Computed values

Formula; Space group; System; Functional; Surface energy σ [J/m²]
Cd3SeTe2; I-4m2; (100) surface, 9.0 Å film; GGA-PBEsol; 0.28